{"formula": "PdTi₈Zn₃", "sg": "P4/mmm, #123", "xc": "r2SCAN", "Ti 3d orbital occupancy per atom": 3.0, "centre of gravity of the occupied Ti 3d states with respect to the Fermi energy [eV]": -1.38, "Pd 4d orbital occupancy per atom": 9.2, "centre of gravity of the occupied Pd 4d states with respect to the Fermi energy [eV]": -4.04, "Zn 3d orbital occupancy per atom": 9.9, "centre of gravity of the occupied Zn 3d states with respect to the Fermi energy [eV]": -7.29}
{"formula": "Mo₃O₁₀Rb₂", "sg": "C2/c, #15", "xc": "HSE06", "calculated bandgap energy [eV]": 4.91}
{"formula": "GaO₅PbTa", "sg": "C2/c, #15", "xc": "r2SCAN", "effective mass of holes at 13° to the bc-plane normal [m_0]": 0.53, "hole effective mass along b [m_0]": 0.65, "valence-band hole effective mass at an angle of 13° to c [m_0]": 2.1}
{"formula": "AgPt₄Sr", "sg": "F4̄3m, #216", "xc": "r2SCAN", "calculated band gap including spin-orbit coupling [eV]": 0.00}